First-principles data

| compound | system | method | remark | formation energy (charge -1) [eV] |
|---|---|---|---|---|
| interstitial hydrogen near the SiO2-on-Si0.5Ge0.5(001) interface, Si0.5Ge0.5 strained to Si | 1.1 Å into the amorphous SiO2 from interface 2, bonded to 2 Si at charge +1, bonded to 1 Si at charge -1, Fermi level at the VBM of Si0.5Ge0.5, against H2 molecules | HSE06 | one site in one model; its rebonding leaves an atom further out short of a bond; its depth differs with its charge; not checked against measurements | 1.44 |